Calculated properties

GGA-PBE predicts that Mg₂CdZnO₄ (Pm, #6) (+0.8% isotropic strain within the (001) plane) has a directionally averaged hole effective mass (harmonic mean) of 0.836 m_0, an energy relative to the unstrained structure of 0.705 meV atom⁻¹ and a ⟨σ_∥⟩ (tension positive) of 1.198 GPa. r²SCAN predicts that Sc₃InAlN₅ (Cm, #8) (+2.4% isotropic strain within the (100) plane) has a directionally averaged hole effective mass (harmonic mean) of 0.653 m_0 and a ⟨σ_∥⟩ (tension positive) of 9.822 GPa. r2SCAN+D3(BJ) gives WMoS₃Se (P3m1, #156) a directionally averaged hole effective mass (harmonic mean) of 0.734 m_0. PBE+SOC gives perovskite BaSnO₃ (-1% strain applied along the [001] axis) (remark: doubtful) a directionally averaged hole effective mass (harmonic mean) of 0.979 m_0. r2SCAN+SOC gives Ba2CaTeO6 (Fm-3m) (at 6 GPa) (remark: doubtful) a directionally averaged hole effective mass (harmonic mean) of 1.542 m_0. r²SCAN predicts that MgInAlO₄ (Imma, #74) (-1.5% isotropic strain within the (001) plane) has a directionally averaged hole effective mass (harmonic mean) of 1.488 m_0, an energy relative to the unstrained structure of 3.766 meV atom⁻¹ and a ⟨σ_∥⟩ (tension positive) of -3.527 GPa. LAK gives MgZn4O5 (I-4m2) a directionally averaged hole effective mass (harmonic mean) of 0.844 m_0. GGA-PBE predicts that a freestanding sheet of Hf₃Se₅S (+2.4% in-plane biaxial strain) has a directionally averaged hole effective mass (harmonic mean) of 0.207 m_0, an energy relative to the unstrained structure of 10.32 meV atom⁻¹ and an average in-plane stress (tensile positive) of 1.827 N/m. PBEsol+U gives CuSbF₄ (R-3m, #166) (remark: doubtful) a directionally averaged hole effective mass (harmonic mean) of 5.348 m_0. r2SCAN+rVV10 predicts that Mo3WSe8 (Pmm2) (-0.75% biaxial strain in the (010) plane) has a directionally averaged hole effective mass (harmonic mean) of 0.894 m_0. GGA-PBEsol predicts that Li₈PbO₆ (R-3, #148) (at a pressure of 2.5 GPa) (remark: doubtful) has a directionally averaged hole effective mass (harmonic mean) of 1.465 m_0. r2SCAN+rVV10 predicts that CdSnS₂ (R3m, #160) (+0.75% strain applied along the [1-100] axis) has a directionally averaged hole effective mass (harmonic mean) of 0.506 m_0, an energy relative to the unstrained structure of 0.112 meV atom⁻¹ and an applied uniaxial stress (σ > 0 for tension) of 0.248 GPa. GGA-PBE gives Ba₂Hf₂N₃H₃ (P-4m2, #115) a directionally averaged hole effective mass (harmonic mean) of 0.673 m_0. GGA-PBEsol predicts that CdMg₃O₄ (Pm, #6) has a directionally averaged hole effective mass (harmonic mean) of 1.193 m_0. PBE+D3(BJ) gives Li₂As₃ (C2/m, #12) a directionally averaged hole effective mass (harmonic mean) of 0.541 m_0. GGA-PBEsol gives In₃AlO₆ (R3, #146) (remark: doubtful) a directionally averaged hole effective mass (harmonic mean) of 2.502 m_0.